Computed values

AgAl5 (Pmmm) | WC | density of states within about 0.2 eV of the Fermi energy 0.371 states/eV per atom
Ni2BaP2 (I4/mmm), at 4.5 gigapascals | CHGNet 0.3.0 (machine-learned potential) (remark: without LO-TO splitting) | highest phonon wavenumber at q = 0 (without LO–TO splitting) 282 1/cm
ZnN6 (P21/c), uniaxial [010] strain of -0.75% | PET-OMAD-S+D3(BJ) (machine-learned potential) (remark: without LO-TO splitting) | highest phonon wavenumber at q = 0 (without LO–TO splitting) 2282 1/cm
Pt3TeS5 (Cm) | HSE06+D3(BJ) | volume per atom 18.3 A^3/atom
InAl2N3 (P3m1), +2.25% biaxial strain in the (10-10) plane, other dimensions held | r²SCAN | energy relative to the unstrained structure 15.98 meV/atom | half-trace of the in-plane stress tensor (compression negative) 9.015 GPa
Bi2SrS4 (R-3m) | LDA | volume per atom 25.1 A^3/atom
Hg3K6O (C2/m), at 1 gigapascals | PBEsol | volume per atom 33.5 A^3/atom
ordered In0.75Ga0.25As (Amm2) | r²SCAN | volume per atom 28.5 A^3/atom
ZnCAs2 (R-3m) | PET-MAD-S 1.6 (machine-learned potential) | C44 9.14 GPa | polycrystalline Poisson's ratio ν (Hill average) 0.343 | aggregate compressional wave velocity VP 3.837 km s⁻¹ | speed of sound (shear waves, polycrystal) 1.877 km s⁻¹ | Debye temperature from elastic constants 228.4 K
V3Ta3N4 (P4mm) | PBEsol | electrical resistivity at 300 K 31.4 μΩ·cm
VZr4HfN6 (P3m1) | PBEsol (remark: not the ground state; doubtful) | lowest ω_opt(Γ) (< 0 if imaginary) 87.45 1/cm
GaZn2NO2 (Cmc21) | r²SCAN | conduction-band effective mass 0.18 m_0